DFT results

compound; space group; theory; remark; ΔH_mix relative to Mg₃Zr₄ (I4/mmm) and Mg₃Sc₄ (I4/mmm) [meV/atom]
Mg6ZrSc7; Amm2; PET-MAD-S 1.6 (machine-learned potential); doubtful: the reference from which the result counts may be unsound; -0.847